Simulation summary

formula & space group & case & method & remark & N$_p$↑ − N$_p$↓ in the atom's PAW sphere [electrons] \\
\hline
monoclinic hafnium(IV) oxide & P2$_1$/c & scandium-zirconium pair (ScHf–ZrHf), charge +1, spin 1, about C1 symmetry, nucleus: O with 2 Hf at 2.16 to 2.26 Å and 1 Sc at 2.19 Å, 2.73 Å from the atom with the most spin & HSE06 & - & 0.657 \\
cubic boron nitride & - & silicon-hydrogen pair (Si$_\text{B}$–H$_\text{i}$), charge +1, spin 1/2, about C3v symmetry, nucleus: N with 3 B at 1.56 to 1.59 Å and 1 Si at 1.70 Å, 1.97 Å from the atom with the most spin, mean of 3 alike & HSE06 & this charge is never the stable one & 0.037 \\
cubic yttrium sesquioxide & Ia-3 & aluminum-for-yttrium substitution (AlY), charge -1, spin 1/2, on the Y site with 6 O at a mean 2.28 Å, about C1 symmetry, nucleus: O with 1 Al at 1.85 Å and 3 Y at 2.42 to 2.47 Å, 2.47 Å from the atom with the most spin & HSE06 & - & 0.008 \\
HfZrO4 & Pc & Mg on Hf's site next to Si on Hf's site, polar orthorhombic phase, Hf and Zr in alternate (001) planes, charge -1, spin 1/2, about C1 symmetry, nucleus: O with 1 Hf at 2.04 Å, 1 Zr at 2.15 Å and 1 O at 2.34 Å, with the most spin & HSE06 & this charge is never the stable one & 0.621 \\
beta-trisilicon tetranitride & - & silver in an interstitial position (Ag$_\text{i}$), charge -2, spin 1/2, about Cs symmetry, nucleus: N with 4 Si at 1.75 to 1.93 Å, 1.92 Å from the atom with the most spin & HSE06 & this charge is never the stable one & 0.051 \\
monoclinic zirconium(IV) oxide & - & gallium-nitrogen pair (GaZr–NO), charge -1, spin 1/2, on the O site with 3 Zr at a mean 2.09 Å, about C1 symmetry, nucleus: O with 3 Zr at 2.04 to 2.17 Å, 2.96 Å from the atom with the most spin & HSE06 & this charge is never the stable one & 0.017 \\
wurtzite ZnO & P63mc & Ag on Zn's site next to a vacancy of Zn, charge +1, spin 1, about C1 symmetry, nucleus: O with 3 Zn at 1.92 to 1.93 Å, 3.45 Å from the atom with the most spin & HSE06 & the ground state is unsure & 0.054 \\
aluminium nitride & - & cobalt-for-aluminum substitution (CoAl), charge 0, spin 2, about Cs symmetry, nucleus: N with 3 Al at 1.88 Å and 1 Co at 1.96 Å, 1.96 Å from the atom with the most spin & HSE06 & - & 0.120 \\
theta-aluminum(III) oxide & - & hafnium-for-aluminum substitution (HfAl), charge 0, spin 1/2, on the Al site with 6 O at a mean 1.93 Å, about Cs symmetry, nucleus: O with 3 Al at 1.80 to 1.99 Å and 1 Hf at 2.25 Å, 2.25 Å from the atom with the most spin, mean of 2 alike & HSE06 & - & 0.004 \\
antiferrodistortive strontium titanium trioxide & - & cobalt-for-titanium substitution (CoTi), charge 0, spin 1/2, about C1 symmetry, nucleus: O with 1 Co at 1.91 Å, 1 Ti at 1.98 Å and 4 Sr at 2.66 to 2.77 Å, 1.91 Å from the atom with the most spin & HSE06 & some of the distortion may be the host's own & -0.042 \\
rutile TiO2 & P42/mnm & Co on Ti's site, charge +1, spin 1, about C1 symmetry, nucleus: O with 3 Ti at 1.87 to 2.01 Å, 2.79 Å from the atom with the most spin & HSE06 & this charge is never the stable one & 0.016 \\
4H-carborundum & - & gallium-oxygen pair (Ga$_\text{Si}$–O$_\text{i}$), 4H polytype, charge 0, spin 1/2, on the quasi-cubic site of Si, about Cs symmetry, nucleus: O with 1 C at 1.35 Å, 1 Si at 1.65 Å and 1 Ga at 2.01 Å, part of the defect, 1.35 Å from the atom with the most spin & HSE06 & - & 0.068 \\
alpha-quartz silicon(IV) oxide & - & sulfur-oxygen pair (S$_\text{O}$–O$_\text{i}$), charge +1, spin 1/2, about C1 symmetry, nucleus: O with 2 Si at 1.62 Å, 3.07 Å from the atom with the most spin & HSE06 & - & 0.014 \\
hexagonal lanthanum sesquioxide & - & chromium-for-lanthanum substitution (CrLa), charge -1, spin 2, about C1 symmetry, nucleus: O with 1 Cr at 2.00 Å and 3 La at 2.34 to 2.49 Å, 2.0 Å from the atom with the most spin, mean of 2 alike & HSE06 & - & 0.005 \\
zircon-type hafnium(IV) silicate & - & phosphorus-phosphorus pair (PSi–PSi), charge +1, spin 1/2, about C1 symmetry, nucleus: O with 1 P at 1.68 Å and 2 Hf at 2.13 to 2.15 Å, 1.68 Å from the atom with the most spin & HSE06 & this charge is never the stable one & 0.123 \\
sinoite (disilicon dinitride oxide) & - & nickel-for-silicon substitution (NiSi), charge -2, spin 1, about C1 symmetry, nucleus: O with 1 Si at 1.57 Å and 1 Ni at 1.88 Å, 1.88 Å from the atom with the most spin & HSE06 & - & 0.033 \\